DFT results

RhPtGe (F-43m), neutral Rh-on-Ge antisite, 24-atom cell by PBEsol → DOS near E$_F$ (about ±0.4 eV) 0.564 states/eV per atom
hexagonal Ba$_3$ZrRu$_2$O$_9$ (P6$_3$/mmc) by r2SCAN → DOS near E$_F$ (about ±0.4 eV) 0.457 states/eV per atom